PBEsol predicts that tetragonal SnTiBa₂O₆ (P4/mmm) (ε_[110] = +1.5%, uniaxial) has a theoretical minimum vertical band gap of 1.989 eV. PBEsol gives orthorhombic Zr₂SrBaO₆ (Imm2) a volume per atom of 14.2 Å³ per atom.